crystal, space group, theory, result
Ba3Zn2In3, "Cmcm, orthorhombic", r2SCAN meta-GGA, mean Bader basin volume V_Bader of Ba 31.2 Å³; mean Bader basin volume V_Bader of Zn 25.9 Å³; mean Bader basin volume V_Bader of In 37.2 Å³
YCu2In3, "P6/mmm, hexagonal", r2SCAN meta-GGA, mean Bader basin volume V_Bader of Y 19.1 Å³; mean Bader basin volume V_Bader of Cu 16.9 Å³; mean Bader basin volume V_Bader of In 23.1 Å³
Ba4CaSb3O12, "Im-3m, cubic", r2SCAN meta-GGA, mean Bader basin volume V_Bader of Ba 22.6 Å³; mean Bader basin volume V_Bader of Ca 10.6 Å³; mean Bader basin volume V_Bader of Sb 9.8 Å³; mean Bader basin volume V_Bader of O 13.8 Å³
Ti4Sn2CO, "P-3m1, trigonal", r2SCAN meta-GGA, mean Bader basin volume V_Bader of Ti 10.3 Å³; mean Bader basin volume V_Bader of Sn 26.2 Å³; mean Bader basin volume V_Bader of C 14.2 Å³; mean Bader basin volume V_Bader of O 10.2 Å³
Fe3TiSn2(PO4)6, "R3, rhombohedral", r²SCAN+U, mean Bader basin volume V_Bader of Fe 7.6 Å³; mean Bader basin volume V_Bader of Ti 6.6 Å³; mean Bader basin volume V_Bader of Sn 20.1 Å³; mean Bader basin volume V_Bader of P 2.8 Å³; mean Bader basin volume V_Bader of O 15.5 Å³
PdCu5Au6, Cmmm, r2SCAN meta-GGA, mean Bader basin volume V_Bader of Pd 15.2 Å³; mean Bader basin volume V_Bader of Cu 11.1 Å³; mean Bader basin volume V_Bader of Au 17.9 Å³
Sr2InGa3, Fmmm, r2SCAN meta-GGA, mean Bader basin volume V_Bader of Sr 21.5 Å³; mean Bader basin volume V_Bader of In 34.6 Å³; mean Bader basin volume V_Bader of Ga 29.1 Å³
Y6BiSb3Se2, C2/m, r²SCAN+rVV10, mean Bader basin volume V_Bader of Y 16.7 Å³; mean Bader basin volume V_Bader of Bi 42.0 Å³; mean Bader basin volume V_Bader of Sb 41.0 Å³; mean Bader basin volume V_Bader of Se 34.5 Å³